DFT results

compound; space group; case; functional; remark; result
Cu₆Pd₆La; C2/m; neutral Cu-site vacancy (site 2 of 2), 26-atom host supercell; BEEF-vdW; -; D(E) averaged from about 0.4 eV below to about 0.4 eV above E_F 0.324 states/eV per atom
CuPdMg₃; Cmcm; neutral Cu on the Mg site (site 2 of 3), 30-atom host supercell; HSE06; -; D(E) averaged from about 0.4 eV below to about 0.4 eV above E_F 0.283 states/eV per atom
Al₃Au₄; Fmmm; -; PBEsol; -; D(E) averaged from about 0.4 eV below to about 0.4 eV above E_F 0.191 states/eV per atom
Pt2AuPd5; I4/mmm; -; r2SCAN; -; D(E) averaged from about 0.4 eV below to about 0.4 eV above E_F 1.419 states/eV per atom
Y6As2PS3; P-1; -; HSE12s; -; D(E) averaged from about 0.4 eV below to about 0.4 eV above E_F 0.281 states/eV per atom
Rh₃Nb₁₃; Amm2; Pt substitutional on Rh (next to 11 Nb and 3 Rh), 1 of 6 replaced; TM; -; D(E) averaged from about 0.4 eV below to about 0.4 eV above E_F 0.856 states/eV per atom
Zr2IrPt3Si4; P-4m2; -; LDA; -; D(E) averaged from about 0.4 eV below to about 0.4 eV above E_F 0.250 states/eV per atom
La2BiO2; I4/mmm; N substituting for O, 1 in 10; PBEsol; -; D(E) averaged from about 0.4 eV below to about 0.4 eV above E_F 0.176 states/eV per atom
Ge₂SiC; R3m; Ga substitutional on Si (next to 3 C and 1 Si), 25% Ga-doped; rev-vdW-DF2; -; D(E) averaged from about 0.4 eV below to about 0.4 eV above E_F 0.160 states/eV per atom
dihafnium silicide (Hf₂Si); I4/mcm; Cu substitutional on Hf, 1 of 16 replaced; r2SCAN; -; D(E) averaged from about 0.4 eV below to about 0.4 eV above E_F 0.542 states/eV per atom
VW₃S₇Se; P3m1; neutral S-site vacancy (site 6 of 7), 36-atom host supercell; HSE06+D3(BJ); -; "D(E) averaged from about 0.4 eV below to about 0.4 eV above E_F 0.058 states/eV per atom; spin polarisation near the Fermi level 15.83 %; cell spin magnetic moment 3.113 μ_B; maximum local spin moment 1.124 μ_B"
ordered Ta₀.₅Nb₀.₅N; P3m1; Sn substitutional on Nb (site 1 of 4), 25% Sn-doped; r2SCAN; -; D(E) averaged from about 0.4 eV below to about 0.4 eV above E_F 0.330 states/eV per atom
Pb₂ScBa₃O₉; P3̄m1; -; AM05; -; D(E) averaged from about 0.4 eV below to about 0.4 eV above E_F 0.676 states/eV per atom
SnAuZr₆; Pm3̄; In substitutional on Sn, 1 of 4 replaced; r2SCAN+D3(BJ); -; D(E) averaged from about 0.4 eV below to about 0.4 eV above E_F 0.794 states/eV per atom
Zn₁₃Au₃; Amm2; -; PBEsol; doubtful; D(E) averaged from about 0.4 eV below to about 0.4 eV above E_F 0.271 states/eV per atom
WIrO₅; Pm; P substitutional on O (next to 1 Ir and 1 W), 1 of 20 replaced; PBEsol; doubtful: it relaxed to a cell whose proportions differ from the given one's by over 8%; D(E) averaged from about 0.4 eV below to about 0.4 eV above E_F 0.293 states/eV per atom
A15 PtMo₃; -; Cu substitutional on Pt, 1 of 8 replaced; PBEsol; -; D(E) averaged from about 0.4 eV below to about 0.4 eV above E_F 0.935 states/eV per atom
Sr10Si10O; C2/m; neutral N interstitial, 42-atom cell; PBEsol; -; D(E) averaged from about 0.4 eV below to about 0.4 eV above E_F 0.277 states/eV per atom
Cu₉Ag; P4/m; -; HSE06; -; D(E) averaged from about 0.4 eV below to about 0.4 eV above E_F 0.222 states/eV per atom
A15 Nb₃Te; -; Y substitutional on Nb, 1 of 24 replaced; HSEsol; -; D(E) averaged from about 0.4 eV below to about 0.4 eV above E_F 0.379 states/eV per atom
Zr5ZnPb3; P63/mcm; -; PBEsol; -; D(E) averaged from about 0.4 eV below to about 0.4 eV above E_F 0.686 states/eV per atom
Bi₃La₇N₂; I4/mmm; In substitutional on Bi (9-fold site), 1 of 6 replaced; HSE06; -; D(E) averaged from about 0.4 eV below to about 0.4 eV above E_F 0.592 states/eV per atom
FeMn₃Nb₄; Pmmm; -; r2SCAN; -; "D(E) averaged from about 0.4 eV below to about 0.4 eV above E_F 0.543 states/eV per atom; spin polarisation near the Fermi level 25.87 %; maximum local spin moment 1.788 μ_B"
YLa₅As₆; C2/m; neutral As-site vacancy (site 2 of 2), 36-atom host supercell; HSE06; -; D(E) averaged from about 0.4 eV below to about 0.4 eV above E_F 0.214 states/eV per atom
ordered Zr₀.₅Ti₀.₅Ge₀.₅Si₁.₅; C222₁; -; HSEsol; -; D(E) averaged from about 0.4 eV below to about 0.4 eV above E_F 0.301 states/eV per atom
Mg2NiCu; Fm-3m; Au substituting for Cu, 1 in 8; PBEsol; -; D(E) averaged from about 0.4 eV below to about 0.4 eV above E_F 0.437 states/eV per atom
zirconium monophosphide (ZrP); R3m; neutral P-site vacancy (site 1 of 2), 28-atom host supercell; LDA; -; D(E) averaged from about 0.4 eV below to about 0.4 eV above E_F 0.404 states/eV per atom
BiCoLa₂Ca; P2/m; Ba substitutional on La, 1 of 12 replaced; HSE06; -; D(E) averaged from about 0.4 eV below to about 0.4 eV above E_F 0.459 states/eV per atom
CoRuMg₂Sb₂; C2/c; neutral Mg on the Co site, 24-atom host supercell; SOGGA; -; "D(E) averaged from about 0.4 eV below to about 0.4 eV above E_F 0.568 states/eV per atom; spin polarisation near the Fermi level -0.65 %; cell spin magnetic moment 0.437 μ_B; maximum local spin moment 0.254 μ_B"
NiK₂Br₅; P4/mmm; S substitutional on Br (5-fold site), 1 of 20 replaced; r2SCAN; doubtful: the cells may differ in a second way, such as a distortion that only some of them made, so their differences needn't come from the stated change; "D(E) averaged from about 0.4 eV below to about 0.4 eV above E_F 0.232 states/eV per atom; spin polarisation near the Fermi level -32.73 %; cell spin magnetic moment 0.500 μ_B; maximum local spin moment 1.264 μ_B"
PtRhGe; F4̄3m; neutral Pt-site vacancy, 24-atom host supercell; r2SCAN+rVV10+SOC; -; D(E) averaged from about 0.4 eV below to about 0.4 eV above E_F 0.384 states/eV per atom
Ca2LaIn9; P4/mmm; -; WC; -; D(E) averaged from about 0.4 eV below to about 0.4 eV above E_F 0.506 states/eV per atom